Simulation summary

## alpha-quartz SiO2 (P3221), Ga on Si's site next to P on Si's site, charge -1, spin 1/2, about C1 symmetry, nucleus: O with 1 Si at 1.61 Å and 1 P at 1.69 Å, 1.69 Å from the atom with the most spin
r²SCAN on HSE06 geometries results
remark: this charge is never the stable one; in a test radical the isotropic part was over 25% off the all-electron value
isotropic ¹⁷O HFCC: -158 MHz
uniaxial hyperfine constant b of the oxygen-17 nucleus (A∥ = a + 2b): -28.3 MHz